Calculated properties

tetragonal ordered CdSe0.5Te0.5 (P-4m2), neutral Se monovacancy, 32-atom host supercell, chemical potentials taken from the elemental phases by LDA (remark: doubtful: it includes the strain energy of another functional's geometry) → formation enthalpy 2.90 eV
orthorhombic strontium tin oxide (Imma), neutral antisite Sr on the Sn sublattice, 30-atom host supercell, chemical potentials taken from the elemental phases by revPBE+D3(BJ) (remark: doubtful: it includes the strain energy of another functional's geometry) → formation enthalpy 3.01 eV